{"formula": "aqueous Zr-O scission with F⁻ as the etching species (Zr(OH)3-OZr(OH)3 cluster for ZrO2)", "case": "2 additional explicit water molecules, 1 M etchant, pathway in which the metal first binds the incoming group", "xc": "r²SCAN-D4/SMD//B3LYP-D4", "remark": "this method missed its lab check; includes the metal's uptake of water; the metal may hold too few waters; forms with a further bridge, which can be much lower, were left out", "Gibbs energy of the reactant complex relative to the separated reactants (25 °C) [kJ/mol]": -44.7, "Gibbs energy of the first transition state relative to the separated reactants (Zr-F forms, 25 °C) [kJ/mol]": -26.8, "Gibbs energy of the first intermediate relative to the separated reactants (with the bond whole and a new group other than water on the metal, 25 °C) [kJ/mol]": -86.6, "Gibbs energy of the second transition state relative to the separated reactants (H transfer, 25 °C) [kJ/mol]": -44.4, "Gibbs energy of the second intermediate relative to the separated reactants (with the bond whole and a new group other than water on the metal, 25 °C) [kJ/mol]": -83.4, "Gibbs energy of the third transition state relative to the separated reactants (Zr-O breaks, 25 °C) [kJ/mol]": -37.5}
{"formula": "gas-phase abstraction Ti(CH3CH(CH3)O)4 + OH → Ti(CH3CH(CH2)O)(CH3CH(CH3)O)3 + H2O", "xc": "ωB97M-V//ωB97X-D3(BJ)", "Eckart tunneling factor at the highest transition state (100 °C)": 1, "Eckart tunneling factor at the highest transition state (200 °C)": 1, "Eckart tunneling factor at the highest transition state (300 °C)": 1, "Eckart tunneling factor at the highest transition state (400 °C)": 1}
{"formula": "wurtzite GaN", "sg": "P63mc", "case": "Li on Ga's site, neutral, 2 unpaired electrons, 1e20 defects/cm³", "xc": "r²SCAN + T-matrix and Boltzmann transport", "remark": "this method missed its lab check; leaves out scattering by the defect's spin or reorientation; the change in the bonds probably reaches beyond the atoms calculated; sensitive to a small gap between the defect's levels", "mean phonon-defect scattering rate from the mass change alone (1 THz) [ns⁻¹]": 0.035, "mean phonon-defect scattering rate from the mass change alone (1.5 THz) [ns⁻¹]": 0.17, "mean phonon-defect scattering rate from the mass change alone (2 THz) [ns⁻¹]": 0.51, "mean phonon-defect scattering rate from the mass change alone (3 THz) [ns⁻¹]": 2.3, "mean phonon-defect scattering rate from the mass change alone (4 THz) [ns⁻¹]": 7.1, "mean phonon-defect scattering rate from the mass change alone (6 THz) [ns⁻¹]": 45}
{"formula": "the gas-phase ligand exchange Ti(CH3)3I + Al(CH3)3 → Ti(CH3)4 + Al(CH3)2I", "xc": "collision-limit rate theory on ωB97M-V//ωB97X-D3(BJ)", "remark": "not checked against measurements; no saddle was found, and the real rate may be far lower", "log10 of an upper bound on the rate constant in cm³ molecule⁻¹ s⁻¹ (100 °C, high-pressure limit)": -13.2, "log10 of an upper bound on the rate constant in cm³ molecule⁻¹ s⁻¹ (200 °C, high-pressure limit)": -12.3, "log10 of an upper bound on the rate constant in cm³ molecule⁻¹ s⁻¹ (300 °C, high-pressure limit)": -11.8, "log10 of an upper bound on the rate constant in cm³ molecule⁻¹ s⁻¹ (400 °C, high-pressure limit)": -11.4}
{"formula": "O vacancy in the vicinity of the a-SiO2/a-ZrO2 interface", "case": "1.3 Å from interface 2 on the amorphous ZrO2 side, bonded to 3 Zr atoms, EF at the valence-band top of amorphous ZrO2, relative to molecular O2", "xc": "HISS", "remark": "one site in one model; the defect moves or rebonds away from this site; a nearby site is lower; a lower state of another sort isn't counted; a lower structure may be missing; not checked against measurements", "formation energy (charge +2) [eV]": -4.69}
{"formula": "hydroxylated α-Al2O3(0001) surface with 15.3 bridging OH groups per nm²", "case": "C atom (in C6H16HfN2; bonded to 3 H and N; one of 2 alike) of the adsorbed product of the step O-H* + O-Hf(NEtMe)3* → (O)2Hf(NEtMe)2* + HNEtMe (earlier: Hf(NEtMe)4 binds at O-H and loses NEtMe as HNEtMe), at a coverage of 0.73/nm²", "xc": "HSE06 ΔSCF on r²SCAN+rVV10 geometries", "remark": "not checked against measurements; the product may have lower forms", "core-level C 1s binding-energy shift (relative to C bonded to 3 H and N in gaseous Hf(NEtMe)4, a mean over 4 such atoms) [eV]": -1.14}
{"formula": "In(OH)F(H2O)–OIn(OH)2(H2O) + H3O⁺(aq) (In–O acid hydrolysis, In2O3 cluster model)", "case": "3 additional explicit water molecules, 1 M etchant, hydrolysis", "xc": "ωB97M-V/SMD//B3LYP-D4", "remark": "this method missed its lab check; the change with temperature is unreliable; the metal has fewer neighbors than in many solids, so may react far more easily than its film; the metal may hold too few waters; ωB97M-V's barriers on metals are below measured ones; forms with a further bridge, which can be much lower, were left out", "Gibbs energy barrier at 80 °C (largest rise from the reactants or any minimum reached first) [kJ/mol]": 43.3, "log10 of the Eyring rate per bond in s⁻¹ (80 °C, 1 mol/L of etchant)": 6.5, "Gibbs energy barrier at 160 °C (largest rise from the reactants or any minimum reached first) [kJ/mol]": 44.9, "log10 of the Eyring rate per bond in s⁻¹ (160 °C, 1 mol/L of etchant)": 7.5}
{"formula": "first intermediate in the aqueous cleavage of the Sn-O bond of Sn(OH)3-OZn(OH)(H2O)2 (a cluster model of an oxide of In, Ga, Zn or Sn, such as IGZO or ITO) by HF2⁻", "case": "3 further explicit waters, etchant at 1 mol/L, a path on which the metal first binds the new group; at this point: with the bond whole and a new group other than water on the metal", "xc": "ωB97M-V/SMD//B3LYP-D4", "Sn-O Wiberg bond order (bond to the leaving group)": 0.44}
{"formula": "Ti3SiC2", "sg": "P63/mmc", "case": "H trapped at a vacancy of C, H next to 6 Ti", "xc": "RPBE on rescaled r²SCAN geometries", "remark": "not checked against measurements", "binding energy of interstitial H to the vacancy (positive if they attract, without zero-point energy) [eV]": 1.19, "binding energy of interstitial H to the vacancy (positive if they attract, with zero-point energy from r2SCAN) [eV]": 1.16}
{"formula": "Ge on Si's site near the interface of SiO2 on Si0.75Ge0.25(001) strained to Si", "case": "1.6 Å into the amorphous SiO2 from interface 2, at a site bonded to 4 O", "xc": "HSE06", "remark": "one site in one model; shallow levels aren't counted", "stable charge across the gap of Si0.75Ge0.25 [e]": 0.00}
{"formula": "P on the W site at the coincidence interface between tetragonal WSi2(110) and N-terminated TiN(111)", "case": "energetically preferred site, 0.71 nm² of interface per solute atom, 4:9 surface cells matched at 0.2°, mismatch strain of 1.2% and 0.4% taken up by TiN", "xc": "r²SCAN", "remark": "an idealized interface, with no sites tried inside the TiN", "shortest P-Si distance from the solute [Å]": 2.16, "shortest P-N distance from the solute [Å]": 2.47, "shortest P-W distance from the solute [Å]": 2.54, "Bader charge of the P solute [e]": -1.26, "Voronoi volume of the P solute [Å³]": 15.6}
{"formula": "Si-substituted GaAlAs2 (P-4m2, 6.25% of Ga atoms replaced, dopant density 6.8×10²⁰ cm⁻³)", "case": "non-SOC calculation, ordered alloy host at its undoped r2SCAN lattice constants, periodic neutral impurity array", "xc": "r²SCAN", "remark": "the same calculation in HSE06 missed its lab check", "rise of the absorption edge (undoped host with as many electrons in rigid bands) [eV]": 0.374, "optical effective mass (undoped host with as many electrons in rigid bands) [m_e]": 0.329, "unscreened plasma energy (undoped host with as many electrons in rigid bands) [eV]": 1.69}
{"formula": "the aqueous cleavage of the Al-As bond of Al(OH)2(H2O)-AsH2 (a cluster model of AlAs) by water", "case": "3 further explicit waters, in pure water, hydrolysis", "xc": "ωB97M-V/C-PCM//B3LYP-D4", "remark": "this method missed its lab check; the metal has fewer neighbors than in many solids, so may react far more easily than its film; the metal may hold too few waters; ωB97M-V's barriers on metals are below measured ones", "Gibbs energy barrier at 25 °C (largest rise from the reactants or any minimum reached first) [kJ/mol]": 41.7, "log10 of the Eyring rate per bond in s⁻¹ (25 °C, in pure water)": 5.5}
{"formula": "Si dangling bond backed by two Si and one O, with the dangling-bond Si swapped for P, near the HfSiO4 interface on Si(001)", "case": "0.7 Å below the upper HfSiO4/Si(001) interface (interface 1), in the Si", "xc": "HSE06", "remark": "one site in one model", "net spin moment (charge state -2) [μB]": 0.00, "length of the P atom's shortest bond, to Si (charge state -2) [Å]": 2.200, "intrinsic atomic orbital (IAO) charge of the P atom (charge state -2) [e]": -0.48}
{"formula": "near-interfacial V_O center in the SiO2 (amorphous)/β-Ga2O3(-201) stack", "case": "0.4 Å into the amorphous SiO2 from interface 1, total charge +2, reaction: H in the O vacancy + H on a nearby anion → the vacancy + H2", "xc": "r²SCAN", "remark": "one path at one site in one model; an end point may not be fully relaxed; more than one step, with one saddle converged; the reactants have a lower arrangement; the products have a lower arrangement; only H's modes are counted; not checked against measurements", "zero-point correction to the forward barrier (with hydrogen) [eV]": -0.123, "zero-point correction to the forward barrier (with deuterium) [eV]": -0.087, "zero-point correction to the reverse barrier (with hydrogen) [eV]": 0.020, "zero-point correction to the reverse barrier (with deuterium) [eV]": 0.014, "zero-point correction to the reaction energy (with hydrogen) [eV]": -0.144, "zero-point correction to the reaction energy (with deuterium) [eV]": -0.102}
{"formula": "α-quartz GeO2", "sg": "P3121", "case": "F on O's site next to Si on Ge's site, charge 0, spin 1/2, about C1 symmetry, nucleus: O with 1 Si at 1.62 Å and 1 Ge at 1.75 Å, 3.49 Å from the atom with the most spin", "xc": "HSE06", "remark": "this charge is never the stable one", "principal ¹⁷O hyperfine value (smallest in size) [MHz]": -6.79, "principal ¹⁷O hyperfine value (middle in size) [MHz]": -6.82, "principal ¹⁷O hyperfine value (largest in size) [MHz]": -8.56, "core-polarization part of the isotropic ¹⁷O hyperfine coupling [MHz]": 0.13}